First-principles data

O12PbSnSr8 in R-3, -1% uniaxial deformation along [11-20] | PET-MAD-S 1.6+D3(BJ) (machine-learned potential) | volume per atom 15.5 A^3/atom